{"compound": "AuCoS2", "space_group": "P63/mmc", "method": "BLYP+U", "average electron effective mass [m_0]": 0.59}
{"compound": "Cd2HgZnSe4", "space_group": "P3m1, no. 156", "method": "rMS-RPBEl", "average electron effective mass [m_0]": 0.04}
{"compound": "K2TiH6", "space_group": "P-62m, no. 189", "method": "HLE16", "average electron effective mass [m_0]": 2.74}
{"compound": "KB2AsO6", "space_group": "R-3, no. 148", "method": "TASK", "remark": "doubtful", "average electron effective mass [m_0]": 1.29}
{"compound": "Sr2InRh3O8", "space_group": "R3m, no. 160", "method": "r2SCAN meta-GGA", "average electron effective mass [m_0]": 1.07}
{"compound": "YInSe3", "space_group": "R3c", "method": "GGA-PBEsol", "average electron effective mass [m_0]": 0.24}
{"compound": "CdZn4S4Te", "space_group": "R3m, no. 160", "method": "HSE06 hybrid DFT", "average electron effective mass [m_0]": 0.18}
{"compound": "calcium scandium oxide", "space_group": "Fd-3m, no. 227", "method": "r2SCAN meta-GGA", "average electron effective mass [m_0]": 0.88}
{"compound": "Rb2NaInI4", "space_group": "P2/m, no. 10", "method": "r2SCAN+D3(BJ)-ATM", "average electron effective mass [m_0]": 0.55}
{"compound": "NaRhTe2", "space_group": "R-3m", "method": "r2SCAN meta-GGA", "remark": "doubtful", "average electron effective mass [m_0]": 0.41}
{"compound": "KNa2Au3Sb2", "space_group": "R-3m, no. 166", "method": "rMGGAC", "average electron effective mass [m_0]": 0.17}
{"compound": "AgGaCl3Br", "space_group": "P1", "method": "r2SCAN meta-GGA", "average electron effective mass [m_0]": 0.47}
{"compound": "LiSr2AuO4", "space_group": "P4/mmm, no. 123", "method": "r2SCAN+D4", "average electron effective mass [m_0]": 1.02}
{"compound": "CaBeSe2", "space_group": "Cm, no. 8", "method": "mBEEF", "remark": "doubtful", "average electron effective mass [m_0]": 0.68}
{"compound": "Fr2Na3Cl5", "space_group": "C2/m", "method": "r2SCAN+D3(BJ)-ATM", "average electron effective mass [m_0]": 0.38}
{"compound": "CaRu2S6", "space_group": "P-31m, no. 162", "method": "TASK", "remark": "doubtful", "average electron effective mass [m_0]": 2.49}
{"compound": "CaSnN2", "space_group": "I-42d, no. 122", "method": "vdW-DF-cx", "average electron effective mass [m_0]": 0.24}
{"compound": "InAl6P7", "space_group": "Imm2, no. 44", "method": "DFT-LDA", "remark": "doubtful", "average electron effective mass [m_0]": 0.33}
{"compound": "KLaAg2I6", "space_group": "R3, no. 146", "method": "r2SCAN meta-GGA", "average electron effective mass [m_0]": 0.62}
{"compound": "La6N2O2SeS3", "space_group": "Cm", "method": "r2SCAN meta-GGA", "average electron effective mass [m_0]": 1.02}
{"compound": "LuOH", "space_group": "R-3m, no. 166", "method": "r2SCAN meta-GGA", "average electron effective mass [m_0]": 0.72}
{"compound": "Sn2As2Te5", "space_group": "P-3m1, no. 164", "method": "mTASK", "remark": "doubtful: the gap is so narrow that the bands may be inverted", "average electron effective mass [m_0]": 0.05}
{"compound": "lithium zinc orthophosphate", "space_group": "I-4, no. 82", "method": "r2SCAN+D3(BJ)-ATM", "average electron effective mass [m_0]": 0.53}
{"compound": "ScTiNO2", "space_group": "I2_12_12_1, no. 24", "method": "GGA-PBEsol", "average electron effective mass [m_0]": 0.66}